Computed values

PET-OMAD-S (machine-learned potential) predicts that TaRuN [P4/nmm, No. 129] (remark: without LO-TO splitting) has a top optical phonon of 588 cm⁻¹.
r2SCAN+SOC predicts that TiCuIn [P6_3/mmc, No. 194] has a density of states within about 0.2 eV of the Fermi level of 0.872 states/eV per atom.
DFT-LDA predicts that AuAgAl2 [P4/mmm, No. 123] (remark: doubtful) has a mean Fermi velocity of 9.520 10⁵ m/s.
PET-OMat-S (machine-learned potential) gives Sc3Pt2Zn [P4/mmm, No. 123] an energy of formation of -1.0 eV per atom.
HSE06 hybrid DFT predicts that TiSi4C5 [R3m, No. 160] has a calculated smallest direct gap of 2.326 eV.
GGA-PBEsol gives VMg3Se4 [P-43m, No. 215] a bulk modulus of 22 GPa.
MACE-MPA-0 (machine-learned potential) gives LaRh2Si2P [I4/mmm, No. 139] a volume of 19 Å³ per atom.
HSE06 hybrid DFT gives lithium gallium selenide [P-4m2, No. 115] a calculated band gap of 2.3 eV. In experiments on LiGaSe2 (Pna21), the band gap is 3.34 eV (single crystal, 298 K).
BEEF-vdW gives Hg3ZnS2Te2 [Pmm2, No. 25] (remark: doubtful: the result may have an error that comes from the set-up or the analysis; without LO-TO splitting) a top optical phonon of 230 cm⁻¹.
PET-OMat-S (machine-learned potential) gives LiVCoAl [F-43m, No. 216] a bulk modulus of 132 GPa.
PET-OMat-S+D3(BJ) (machine-learned potential) gives In2Sb2TeS3Se2 [Pm] (remark: doubtful: the cell and its end members may not have kept one structure) an energy of mixing from InSbS2Se and InSbTe2Se in the P21/m structure of 39.95 meV/atom.
GGA-PBEsol predicts that VIr2Ga [Fm-3m] has a volume of 14 Å³ per atom.
HSE06 hybrid DFT gives Mo2PtS6 [C2/m, No. 12] a calculated band gap of 0.0 eV.
PET-OMAD-S (machine-learned potential) gives Ta2VSi2 [P4/mbm] a shear modulus (Hill average) of 107.0 GPa, a Young's modulus (Hill average) of 272.4 GPa, an elastic constant C11 of 318.7 GPa, an elastic constant C12 of 137.2 GPa, an elastic constant C13 of 150.0 GPa and an elastic constant C33 of 288.5 GPa.
SCAN predicts that Ti3Ni2Ga [P4/mmm] has a calculated band gap of 0.0 eV.
DFT-LDA gives Nb2MoCo [P4/mmm, No. 123] (+3.6% strain along [001], no Poisson relaxation) a net moment of 0.0 μB per atom.
r2SCAN meta-GGA gives strontium aluminate [Pnma, No. 62] a static permittivity of 13.
GGA-PBEsol gives Rb2TeO2F4 [C2/m, No. 12] a static permittivity of 8.
HSE06 hybrid DFT predicts that MoPAs [Cmc2_1, No. 36] has a lowest optical phonon at the zone centre (negative if imaginary) of 152.4 cm⁻¹.
rVV10 predicts that WVS3Se [P3m1] (+1.5% biaxial strain in the (0001) plane, other dimensions held) has a density of states within about 0.2 eV of the Fermi level of 0.342 states/eV per atom, a spin polarisation near the Fermi level of -67.73 %, a largest spin moment on one atom of 0.797 μB, an energy relative to the unstrained cell of 6.069 meV/atom and a mean in-plane stress, positive in tension of 3.293 GPa.
MACE-MPA-0 (machine-learned potential) gives Mn5Co [P-62m, No. 189] (remark: without LO-TO splitting) a top optical phonon of 219 cm⁻¹.
HSE03 gives YPd [Cmcm, No. 63] (remark: without LO-TO splitting) a top optical phonon of 167 cm⁻¹.
GGA-PBEsol gives ordered Mg0.75Hg0.25Se [R-3m, No. 166] (remark: without LO-TO splitting) a top optical phonon of 312 cm⁻¹.
HSEsol+SOC predicts that Hf2ZrTi3N6 [C2/m, No. 12] (3 GPa) has a calculated band gap of 0.0 eV.
GGA-PBEsol gives AlCoRuNi [Pmmm, No. 47] (remark: without LO-TO splitting) a top optical phonon of 394 cm⁻¹.
r2SCAN meta-GGA predicts that InB4P3As2 [R3m, No. 160] (6 GPa) has a density of 4.709 g/cm³, a mean distance to the nearest neighbour of 2.020 Å and a mean distance from the In site to its 4 nearest neighbours of 3.079 Å.
HSE06 hybrid DFT gives Cu2AgC3N3S3 [Cm] a highest zone-centre vibration of the computed cell of 2270 cm⁻¹ and an energy of mixing from CuCNS and AgCNS in the R3m structure of 2.860 meV/atom.
GAM gives Ga5AlP2As4 [R3, No. 146] a bulk modulus of 62 GPa.
r2SCAN meta-GGA predicts that YRuIrGa2 [I-4m2, No. 119] has a resistivity at 300 K of 54 μΩ cm.
DFT-LDA gives Ir2Ag5 [C2/m, No. 12] a calculated band gap of 0.0 eV.
r2SCAN+D3(BJ)-ATM predicts that In3AlP3As [Amm2, No. 38] has a calculated band gap of 1.4 eV.
r2SCAN meta-GGA predicts that Cs5AgCl4 [I4/mmm, No. 139] has a mean electron mass of 0.40 electron masses.